Simulation summary

* Ca2Ir2Zn [C2/c]: r2SCAN meta-GGA density of states at the Fermi energy including spin-orbit interaction 0.56 per eV per atom, cohesive energy with SOC 4.12 eV per atom
* IrPt [R-3m]: r2SCAN meta-GGA density of states at the Fermi energy including spin-orbit interaction 1.24 per eV per atom, cohesive energy with SOC 5.74 eV per atom
* Cm4Rh3Cu [Pmm2]: r2SCAN meta-GGA density of states at the Fermi energy including spin-orbit interaction 0.62 per eV per atom
* CeSn2S4 [Cmcm]: r2SCAN meta-GGA density of states at the Fermi energy including spin-orbit interaction 0.79 per eV per atom
* Sr8PdPtAu2 [P2/m]: r2SCAN meta-GGA density of states at the Fermi energy including spin-orbit interaction 0.52 per eV per atom
* Ca3Pt4Al4 [I-43m]: r2SCAN meta-GGA density of states at the Fermi energy including spin-orbit interaction 0.37 per eV per atom, cohesive energy with SOC 4.72 eV per atom
* BaAu4Sb4 [P42/n]: r2SCAN+rVV10 density of states at the Fermi energy including spin-orbit interaction 0.29 per eV per atom
* Eu2Pt7 [P63/mmc]: r2SCAN meta-GGA density of states at the Fermi energy including spin-orbit interaction 1.37 per eV per atom
* CaIr3B2 [P6/mmm]: r2SCAN meta-GGA density of states at the Fermi energy including spin-orbit interaction 0.15 per eV per atom, cohesive energy with SOC 6.24 eV per atom
* CuAg2Au [P4mm]: r2SCAN meta-GGA density of states at the Fermi energy including spin-orbit interaction 0.27 per eV per atom
* ScCuAu [I4mm]: r2SCAN meta-GGA density of states at the Fermi energy including spin-orbit interaction 0.34 per eV per atom
* Hf2FeIr [Fm-3m]: r2SCAN meta-GGA density of states at the Fermi energy including spin-orbit interaction 0.35 per eV per atom, cohesive energy with SOC 6.42 eV per atom
* ZrPt9In2 [P4/mmm]: r2SCAN meta-GGA density of states at the Fermi energy including spin-orbit interaction 0.53 per eV per atom
* HfFeSn [Cmcm]: r2SCAN meta-GGA density of states at the Fermi energy including spin-orbit interaction 0.55 per eV per atom
* LaIn2Sn [P4/mmm]: r2SCAN meta-GGA density of states at the Fermi energy including spin-orbit interaction 0.50 per eV per atom
* SrPt2Zn2 [I4/mmm]: r2SCAN meta-GGA density of states at the Fermi energy including spin-orbit interaction 0.33 per eV per atom